First-principles data

compound; symmetry; case; expt.; theory; remark; result
CdPb5Se3Te3; P3m1; -3% biaxial strain in the (11-20) plane; -; PBEsol; -; "energy difference ΔE with respect to the unstrained lattice 14.60 meV atom⁻¹; avg. in-plane stress (+ = tension) -2.717 GPa"
LaCoSi; P4/nmm; -; -; r²SCAN; -; "density of electronic states g(E) within roughly 0.2 eV on either side of the Fermi level 0.507 states/eV per atom; spin polarization near E_F 14.40 %; maximum site-projected spin moment 0.615 Bohr magnetons; orbital part of the moment on the most strongly magnetic element 0.016 Bohr magnetons"
ordered In0.8Ga0.2N; I4/m; +1.6% uniaxial strain along [100]; -; MACE-MPA-0 (machine-learned potential); -; "energy difference ΔE with respect to the unstrained lattice 1.893 meV atom⁻¹; uniaxial stress σ (positive in tension) 3.000 GPa"
CaFeGe2Ir; I-4m2; -; -; LDA; -; net spin moment 0.07 μ_B/atom
rock-salt CNb; Fm-3m; -; zone-centre TO phonon 17 THz (zone-centre optical mode, TO and LO not distinguished); r²SCAN; without LO-TO splitting; maximum zone-center phonon frequency (no LO-TO splitting) 511 1/cm
BiCs2PZn2; P-6m2; -; -; SevenNet-0 (machine-learned potential); -; lowest optical-branch frequency at the BZ center (negative for an imaginary mode) -31.06 1/cm
CoFe2; P-3m1; +2.4% biaxial strain in the (0001) plane; -; HSE12s; -; theoretical VBM–CBM gap 0.00 eV
ordered Hg0.75Zn0.25Se; Amm2; +1.5% biaxial strain in the (100) plane; -; SOGGA; -; average volume per atom 27.3 Å³ per atom